First-principles data

unpassivated germanium (100) in the p(2×2) tilted-dimer structure, surface Ge atom (bonded to H and 3 Ge; 0.4 Å below the adsorbate-free surface's top heavy atom) beside the adsorbed product of the step N2H4 → NHNH2* + H* (N2H4 dissociates at a bond to H), adsorbate coverage of 0.78 per nm² by HSE06 ΔSCF on r2SCAN+rVV10 geometries (remark: a 3p hole stands in for the 3d one; the product may have lower forms) => Ge 3d5/2 binding energy (referenced to the vacuum level of the adsorbate-free surface, calibrated to one measured line) 33.63 eV, Ge 3d5/2 CLS relative to the substrate component -0.20 eV